Simulation summary

[HSE06 + Boltzmann transport with a constant mean free path] CaIrSi₃ in I4mm, structure optimized with r2SCAN (remark: the same calculation in r2SCAN missed its lab check): apparent charge-carrier density from the modulus of the mean Hall constant at 295 K = 2.60 ×10²² cm⁻³, μH(295 K) per nm of mean free path = 1.50 cm²/Vs
[LAK + Boltzmann transport with a constant mean free path] niobium tin carbide MAX phase, structure optimized with r2SCAN (remark: the same calculation in r2SCAN missed its lab check): apparent charge-carrier density from the modulus of the mean Hall constant at 295 K = 2.78 ×10²² cm⁻³, μH(295 K) per nm of mean free path = 1.91 cm²/Vs
[r²SCAN + Boltzmann transport with a constant mean free path] D022 VNi₃ in I4/mmm, structure optimized with r2SCAN (remark: this method missed its lab check): apparent charge-carrier density from the modulus of the mean Hall constant at 295 K = 11.5 ×10²² cm⁻³, μH(295 K) per nm of mean free path = 0.452 cm²/Vs
[HSE06 + Boltzmann transport with a constant mean free path] CaSn₃ in Pm-3m, structure optimized with r2SCAN (remark: the same calculation in r2SCAN missed its lab check; the lattice has imaginary phonons at 295 K in one or more functionals): apparent charge-carrier density from the modulus of the mean Hall constant at 295 K = 1.63 ×10²² cm⁻³, μH(295 K) per nm of mean free path = 1.94 cm²/Vs
[LAK + Boltzmann transport with a constant mean free path] Sr₂Au₆Ga₃ in R-3c, structure optimized with r2SCAN (remark: the same calculation in r2SCAN missed its lab check): apparent charge-carrier density from the modulus of the mean Hall constant at 295 K = 0.698 ×10²² cm⁻³, μH(295 K) per nm of mean free path = 3.09 cm²/Vs
[LAK + Boltzmann transport with a constant mean free path] blue gold (AuIn₂), structure optimized with r2SCAN (remark: the same calculation in r2SCAN missed its lab check): apparent charge-carrier density from the modulus of the mean Hall constant at 295 K = 5.70 ×10²² cm⁻³, μH(295 K) per nm of mean free path = 0.959 cm²/Vs
[LAK + Boltzmann transport with a constant mean free path] L21 Ni₂VAl, structure optimized with r2SCAN (remark: the same calculation in r2SCAN missed its lab check; the lattice has imaginary phonons at 295 K in one or more functionals): apparent charge-carrier density from the modulus of the mean Hall constant at 295 K = 2.43 ×10²² cm⁻³, μH(295 K) per nm of mean free path = 2.30 cm²/Vs
[r²SCAN+SOC + Boltzmann transport with a constant mean free path] B2 YAu in Pm-3m, structure optimized with r2SCAN (remark: the same calculation in r2SCAN missed its lab check): apparent charge-carrier density from the modulus of the mean Hall constant at 295 K = 38.7 ×10²² cm⁻³, μH(295 K) per nm of mean free path = 0.121 cm²/Vs
[HSE06 + Boltzmann transport with a constant mean free path] BaAu₂In₂ in Pnma, r2SCAN-relaxed structure, b < a < c (remark: the same calculation in r2SCAN missed its lab check; so anisotropic that a polycrystal's value can lie far from the mean): apparent charge-carrier density from the modulus of the mean Hall constant at 295 K = 2.14 ×10²² cm⁻³, μH(295 K) per nm of mean free path = 1.47 cm²/Vs
[PBEsol + Boltzmann transport with a constant mean free path] Mo₃NiB₃ in Cmcm, structure optimized with r2SCAN, axes chosen so that c > b > a (remark: the same calculation in r2SCAN missed its lab check): apparent charge-carrier density from the modulus of the mean Hall constant at 295 K = 3.09 ×10²² cm⁻³, μH(295 K) per nm of mean free path = 1.41 cm²/Vs
[PBEsol + Boltzmann transport with a constant mean free path] Mg₂Ir₅AlB₂ in P4/mbm, structure optimized with r2SCAN (remark: the same calculation in r2SCAN missed its lab check; so anisotropic that a polycrystal's value can lie far from the mean): apparent charge-carrier density from the modulus of the mean Hall constant at 295 K = 3.87 ×10²² cm⁻³, μH(295 K) per nm of mean free path = 1.08 cm²/Vs
[LAK + Boltzmann transport with a constant mean free path] La₂PBr₂ in P-3m1, structure optimized with r2SCAN (remark: the same calculation in r2SCAN missed its lab check; without dispersion, so weakly bound layers or chains may lie too far apart; so anisotropic that a polycrystal's value can lie far from the mean; numerically unsure, as it hardly conducts in one direction): apparent charge-carrier density from the modulus of the mean Hall constant at 295 K = 1.02 ×10²² cm⁻³
[r²SCAN + Boltzmann transport with a constant mean free path] LiIr3 in Imm2, r2SCAN structure, axes a < c < b (remark: this method missed its lab check): apparent charge-carrier density from the modulus of the mean Hall constant at 295 K = 4.39 ×10²² cm⁻³, μH(295 K) per nm of mean free path = 1.84 cm²/Vs
[HSE06 + Boltzmann transport with a constant mean free path] Y₂Al in Pnma, r2SCAN-relaxed structure, b < a < c (remark: the same calculation in r2SCAN missed its lab check): apparent charge-carrier density from the modulus of the mean Hall constant at 295 K = 5.28 ×10²² cm⁻³, μH(295 K) per nm of mean free path = 0.457 cm²/Vs
[HSE06 + Boltzmann transport with a constant mean free path] Zr₂Ag in I4/mmm, structure optimized with r2SCAN (remark: the same calculation in r2SCAN missed its lab check; the mean Hall coefficient's sign depends on the scattering that is assumed): apparent charge-carrier density from the modulus of the mean Hall constant at 295 K = 1.89 ×10²² cm⁻³, μH(295 K) per nm of mean free path = 1.66 cm²/Vs
[r²SCAN+SOC + Boltzmann transport with a constant mean free path] LaRhIn in P-62m, structure optimized with r2SCAN (remark: the same calculation in r2SCAN missed its lab check): apparent charge-carrier density from the modulus of the mean Hall constant at 295 K = 21.5 ×10²² cm⁻³, μH(295 K) per nm of mean free path = 0.160 cm²/Vs
[PBEsol + Boltzmann transport with a constant mean free path] Ca₇Tl₃N₂ in Cmmm, at the r2SCAN equilibrium geometry, lattice constants ordered c < a < b (remark: the same calculation in r2SCAN missed its lab check; may not be converged; so anisotropic that a polycrystal's value can lie far from the mean): apparent charge-carrier density from the modulus of the mean Hall constant at 295 K = 1.26 ×10²² cm⁻³, μH(295 K) per nm of mean free path = 2.14 cm²/Vs
[HSE06 + Boltzmann transport with a constant mean free path] HgIn in R-3m, r2SCAN structure (remark: the same calculation in r2SCAN missed its lab check): apparent charge-carrier density from the modulus of the mean Hall constant at 295 K = 18.4 ×10²² cm⁻³, μH(295 K) per nm of mean free path = 0.415 cm²/Vs
[r²SCAN+SOC + Boltzmann transport with a constant mean free path] L12 YPt₃, structure optimized with r2SCAN (remark: the same calculation in r2SCAN missed its lab check): apparent charge-carrier density from the modulus of the mean Hall constant at 295 K = 2.07 ×10²² cm⁻³, μH(295 K) per nm of mean free path = 2.70 cm²/Vs
[LAK + Boltzmann transport with a constant mean free path] NbRh₃ in Pm-3m, structure optimized with r2SCAN (remark: the same calculation in r2SCAN missed its lab check): apparent charge-carrier density from the modulus of the mean Hall constant at 295 K = 6.48 ×10²² cm⁻³, μH(295 K) per nm of mean free path = 1.01 cm²/Vs
[r²SCAN+SOC + Boltzmann transport with a constant mean free path] W₅Si₃ (pentatungsten trisilicide) in I4/mcm, structure optimized with r2SCAN (remark: the same calculation in r2SCAN missed its lab check): apparent charge-carrier density from the modulus of the mean Hall constant at 295 K = 2.07 ×10²² cm⁻³, μH(295 K) per nm of mean free path = 1.79 cm²/Vs
[LAK + Boltzmann transport with a constant mean free path] C15 NbBe₂, structure optimized with r2SCAN (remark: the same calculation in r2SCAN missed its lab check): apparent charge-carrier density from the modulus of the mean Hall constant at 295 K = 2.82 ×10²² cm⁻³, μH(295 K) per nm of mean free path = 1.17 cm²/Vs
[r²SCAN + Boltzmann transport with a constant mean free path] Nb₅Sb₄ in I4/m, structure optimized with r2SCAN (remark: this method missed its lab check): apparent charge-carrier density from the modulus of the mean Hall constant at 295 K = 1.13 ×10²² cm⁻³, μH(295 K) per nm of mean free path = 2.22 cm²/Vs
[LAK + Boltzmann transport with a constant mean free path] Ca₅Hg₃ in I4/mcm, structure optimized with r2SCAN (remark: the same calculation in r2SCAN missed its lab check): apparent charge-carrier density from the modulus of the mean Hall constant at 295 K = 3.68 ×10²² cm⁻³, μH(295 K) per nm of mean free path = 0.805 cm²/Vs